BiTa7O19 (P6322, no. 182) by r²SCAN shifted to the HSE06 gap => direct absorption onset at α = 1 μm⁻¹ 4.43 eV, calculated absorption onset energy minus bandgap 0.08 eV, direct absorption onset at α = 10 μm⁻¹ 4.71 eV, α_dir(589 nm) 0.00 per μm, photovoltaic efficiency limit of a 0.5 μm film from direct optical transitions 0.0 %
NiGaRhO4 (P4122) by r²SCAN+U shifted to the HSE06 gap => direct absorption onset at α = 1 μm⁻¹ 3.51 eV, calculated absorption onset energy minus bandgap 0.47 eV, direct absorption onset at α = 10 μm⁻¹ 3.98 eV, α_dir(589 nm) 0.00 per μm, photovoltaic efficiency limit of a 0.5 μm film from direct optical transitions 1.5 %
KAuS (Cmcm, no. 63) by r²SCAN+rVV10 shifted to the HSE06 gap => direct absorption onset at α = 1 μm⁻¹ 3.46 eV, calculated absorption onset energy minus bandgap 0.47 eV, direct absorption onset at α = 10 μm⁻¹ 3.70 eV, α_dir(589 nm) 0.00 per μm, photovoltaic efficiency limit of a 0.5 μm film from direct optical transitions 1.7 %
Eu2(SO4)3 (R-3c, no. 167) by r²SCAN shifted to the HSE06 gap => direct absorption onset at α = 1 μm⁻¹ 3.08 eV, calculated absorption onset energy minus bandgap 0.00 eV, direct absorption onset at α = 10 μm⁻¹ 3.17 eV, α_dir(589 nm) 0.00 per μm, photovoltaic efficiency limit of a 0.5 μm film from direct optical transitions 3.7 %
RbPbMoF6 (Imma, no. 74) by r²SCAN+U shifted to the HSE06 gap => direct absorption onset at α = 1 μm⁻¹ 4.18 eV, calculated absorption onset energy minus bandgap 0.96 eV, direct absorption onset at α = 10 μm⁻¹ 5.52 eV, α_dir(589 nm) 0.00 per μm, photovoltaic efficiency limit of a 0.5 μm film from direct optical transitions 0.3 %
RbScSn2F8 (P-1, no. 2) by r²SCAN shifted to the HSE06 gap => direct absorption onset at α = 1 μm⁻¹ 4.43 eV, calculated absorption onset energy minus bandgap 0.35 eV, direct absorption onset at α = 10 μm⁻¹ 4.46 eV, α_dir(589 nm) 0.00 per μm, photovoltaic efficiency limit of a 0.5 μm film from direct optical transitions 0.0 %
KTmGeCl6 (P312, no. 149) by r²SCAN+rVV10 shifted to the HSE06 gap (remark: 4f levels left out) => direct absorption onset at α = 1 μm⁻¹ 5.05 eV, calculated absorption onset energy minus bandgap 0.00 eV, direct absorption onset at α = 10 μm⁻¹ 5.14 eV, α_dir(589 nm) 0.00 per μm, photovoltaic efficiency limit of a 0.5 μm film from direct optical transitions 0.0 %
CdBeBr4 (P-42c, no. 112) by r²SCAN+rVV10 shifted to the HSE06 gap => direct absorption onset at α = 1 μm⁻¹ 4.45 eV, calculated absorption onset energy minus bandgap 0.10 eV, direct absorption onset at α = 10 μm⁻¹ 5.10 eV, α_dir(589 nm) 0.00 per μm, photovoltaic efficiency limit of a 0.5 μm film from direct optical transitions 0.0 %
KSrPuCl6 (P-31c, no. 163) by r²SCAN+rVV10 shifted to the HSE06 gap => direct absorption onset at α = 1 μm⁻¹ 6.01 eV, calculated absorption onset energy minus bandgap 2.31 eV, direct absorption onset at α = 10 μm⁻¹ 6.27 eV, α_dir(589 nm) 0.00 per μm, photovoltaic efficiency limit of a 0.5 μm film from direct optical transitions 0.0 %
Ra2ScO3Cl (P4/nmm, no. 129) by r²SCAN shifted to the HSE06 gap => direct absorption onset at α = 1 μm⁻¹ 5.67 eV, calculated absorption onset energy minus bandgap 0.66 eV, direct absorption onset at α = 10 μm⁻¹ 5.99 eV, α_dir(589 nm) 0.00 per μm, photovoltaic efficiency limit of a 0.5 μm film from direct optical transitions 0.0 %
Ho3(SeO3)4F (P63mc, no. 186) by r²SCAN shifted to the HSE06 gap (remark: 4f levels left out) => direct absorption onset at α = 1 μm⁻¹ 5.83 eV, calculated absorption onset energy minus bandgap 0.39 eV, direct absorption onset at α = 10 μm⁻¹ 5.98 eV, α_dir(589 nm) 0.00 per μm, photovoltaic efficiency limit of a 0.5 μm film from direct optical transitions 0.0 %
Tm2Cu2O5 (Pna21, no. 33) by r²SCAN shifted to the HSE06 gap (remark: 4f levels left out) => direct absorption onset at α = 1 μm⁻¹ 3.66 eV, calculated absorption onset energy minus bandgap 0.04 eV, direct absorption onset at α = 10 μm⁻¹ 4.34 eV, α_dir(589 nm) 0.00 per μm, photovoltaic efficiency limit of a 0.5 μm film from direct optical transitions 0.6 %
NaBr11 (P-1, no. 2) by r²SCAN+rVV10 shifted to the HSE06 gap => direct absorption onset at α = 1 μm⁻¹ 2.82 eV, calculated absorption onset energy minus bandgap 0.20 eV, direct absorption onset at α = 10 μm⁻¹ 3.10 eV, α_dir(589 nm) 0.00 per μm, photovoltaic efficiency limit of a 0.5 μm film from direct optical transitions 6.3 %
TlMnF4·H2O (C2/c, no. 15) by r²SCAN+U shifted to the HSE06 gap => direct absorption onset at α = 1 μm⁻¹ 4.57 eV, calculated absorption onset energy minus bandgap 1.04 eV, direct absorption onset at α = 10 μm⁻¹ 6.55 eV, α_dir(589 nm) 0.00 per μm, photovoltaic efficiency limit of a 0.5 μm film from direct optical transitions 0.4 %
Gd3NpO4Br4 (Amm2) by r²SCAN+rVV10 shifted to the HSE06 gap => direct absorption onset at α = 1 μm⁻¹ 3.27 eV, calculated absorption onset energy minus bandgap 0.09 eV, direct absorption onset at α = 10 μm⁻¹ 6.30 eV, α_dir(589 nm) 0.00 per μm, photovoltaic efficiency limit of a 0.5 μm film from direct optical transitions 2.3 %
CsYMgSe3 (Cmcm) by r²SCAN+rVV10 shifted to the HSE06 gap => direct absorption onset at α = 1 μm⁻¹ 3.41 eV, calculated absorption onset energy minus bandgap 0.10 eV, direct absorption onset at α = 10 μm⁻¹ 3.87 eV, α_dir(589 nm) 0.00 per μm, photovoltaic efficiency limit of a 0.5 μm film from direct optical transitions 1.6 %